{"compound": "Ge1 Si1", "space_group": "Pmm2, #25", "method": "PBE", "unit-cell parameter a [Å]": 3.970, "unit cell dimension b [Å]": 7.930, "lattice parameter c [Å]": 5.613}
{"compound": "Co1 Ge1 Ni1 Si1", "space_group": "Pmn2_1, #31", "method": "PBE", "volume [Å³/atom]": 12.7}
{"compound": "Al3 As2 Ga2 P3", "space_group": "Cm, #8", "method": "PET-OMAD-S (machine-learned potential)", "volume [Å³/atom]": 21.3}
{"compound": "Al3 As1 Ga1 P3", "space_group": "Pmm2, #25", "method": "PBE", "calculated largest Eg near the Fermi energy [eV]": 1.445, "calculated E_LUMO − E_HOMO [eV]": 1.445}
{"compound": "Au3 Cd1 P6", "space_group": "C2, #5", "method": "PBEsol", "density of states within about 0.4 eV of the Fermi energy [states/eV per atom]": 0.277}
{"compound": "Ga1 N4 Sc1 Y2", "space_group": "Pm, #6", "method": "LDA", "me* [m_0]": 0.42}
{"compound": "In2O3", "space_group": "P21/m", "method": "r2SCAN", "average distance between In and its 6 nearest neighbours [Å]": 2.235}
{"compound": "N4 Si2 Zr1", "space_group": "Pm, #6", "system": "O_N defect (site 3 of 8), 6.25% O substitution", "method": "r²SCAN+rVV10", "calculated largest Eg near the Fermi energy [eV]": 1.142, "calculated E_LUMO − E_HOMO [eV]": 0.922}
{"compound": "Al1 Cu1", "system": "(110) slab, approximately 8 Å thick, with Ni on the outermost Al sites", "method": "PBEsol", "remark": "doubtful", "density of states within about 0.2 eV of the Fermi energy [states/eV per atom]": 0.553}
{"compound": "bismuth monochloride", "space_group": "C2/m, #12", "system": "V_Bi[0] defect (5-fold site), 24-atom simulation cell, Cl-rich chemical potentials", "method": "MACE-MPA-0+D3(BJ) (machine-learned potential)", "defect formation enthalpy ΔHf [eV]": -0.86}
{"compound": "Ir1 Si2 Ti1(0 1 0) slab", "space_group": "Pmc2_1, #26", "system": "9.3-Å-thick slab", "method": "PBE", "density of states within about 0.2 eV of the Fermi energy [states/eV per atom]": 0.694}
{"compound": "Cu5 Ni2(1 0 0) slab", "space_group": "C2/m, #12", "system": "8.2-Å-thick slab", "method": "PBE", "E_vac − EF [eV]": 4.38}
{"compound": "GaF3", "space_group": "R-3c", "system": "Cd substituting for Ga, 1 in 8", "method": "LAK", "net spin magnetization integrated over the cell [Bohr magnetons]": 1, "largest on-site spin moment [Bohr magnetons]": 0.157}
{"compound": "Cd1 O2 Zn1", "space_group": "P3m1, #156", "system": "S_O defect (next to 1 Cd and 3 Zn), on 1 of 18 sublattice sites", "method": "PBEsol", "unit-cell parameter a [Å]": 3.418, "lattice parameter c [Å]": 5.652, "average distance from the impurity site to the 4 nearest atoms [Å]": 2.355, "change in average atomic volume [%]": 2.589}
{"compound": "Mn1 Ni1 P1(0 1 0) slab", "space_group": "Pnma, #62", "system": "6.9-Å-thick slab", "method": "PBE", "E_surf [J m-2]": 1.69}
{"compound": "polar orthorhombic hafnium oxide", "space_group": "Pca2_1, #29", "system": "V_O[0] defect (4-fold site), 24-atom simulation cell, Hf-rich chemical potentials", "method": "SCAN", "remark": "doubtful: it includes the strain energy of another functional's geometry", "defect formation enthalpy ΔHf [eV]": 0.96}